Calculated properties

We ran r²SCAN+rVV10 on the (170) facet of NaAuIn2 in Cmcm, No. 63 and found that its E_vac − EF is 3.56 eV.

We ran r²SCAN+D3 on Li3BS3 in Pnma, No. 62 and found that its dominant Raman peak position (shifts > 50 cm⁻¹) is 451 cm-1, its absolute Raman efficiency of the dominant line at wavenumbers greater than 50 cm⁻¹ is 114.0 10⁻⁹ per cm and steradian, its combined scattering efficiency of all Raman peaks above 50 cm⁻¹ (longitudinal optical phonons omitted) is 516.5 10⁻⁹ per cm and steradian, its area fraction of the strongest peak in the Raman spectrum is 22 % and its highest Γ-point phonon frequency without LO–TO splitting is 865 cm-1.

We ran r2SCAN on ZnAs in Pbca, No. 61 and found that its calculated density is 6.00 g/cc, its energy relative to the most stable decomposition products is 23 meV/atom and its cohesive energy of the solid is 2.37 eV/atom.

We ran r2SCAN on BaMg2S3 in Immm and found that its volume per atom is 23.1 Å³/atom.

We ran r2SCAN on Fe6Ga2B in Fm-3m, No. 225 and found that its B0 is 150 GPa.

When TaMo2O6 in P42/mnm, No. 136 is calculated with HSE06, the maximum on-site magnetic moment is 1.56 μ_B, the μ0M is 0.00 T and the energy gain of the FM state over the most stable alternative spin configuration is -56 meV per magnetic atom.

When ZnIn5 in I4/mcm, No. 140 is calculated with Meep, on r²SCAN, the wire-grid extinction ratio (ER) at λ = 248 nm is 12.9 dB and the transmission of the wire grid at 248 nm is 48 %.

We ran r²SCAN+rVV10 on the (110) facet of Cu2GaBSe4 in I-4, No. 82 and found that its surface energy is 0.53 J/m^2.

When the (01-11) facet of Ga3O3(AsO4) in R3m, No. 160 is calculated with r2SCAN (remark: may be polar), the surface energy is 1.42 J/m^2.

We ran r²SCAN+U on CaLaFeMoO6 in P21, No. 4 and found that its maximum on-site magnetic moment is 3.92 μ_B, its μ0M is 0.29 T and its energy gain of the FM state over the most stable alternative spin configuration is -105 meV per magnetic atom.

We ran r²SCAN+rVV10 on NdScTe3 in Cmcm and found that its E_form is -1.59 eV/atom.

When Lu4Ni2C5 in Pmm2, No. 25 is calculated with r2SCAN, the volume per atom is 13.2 Å³/atom.